Calculated properties

rev-vdW-DF2 gives Ti(HN(CH3)2)Cp(NH) adsorbed on N/Ti-terminated TiN(100) a closest Ti(ads)–N(surf) contact of 2.05 Å, a nearest-neighbor distance from adsorbate Ti to surface Ti of 2.84 Å, a closest N(ads)–Ti(surf) contact of 2.04 Å, a max. Ti-N bond length (adsorbate) of 2.36 Å, a max. C-N bond length (adsorbate) of 1.49 Å and a max. Ti-C bond length (adsorbate) of 2.45 Å.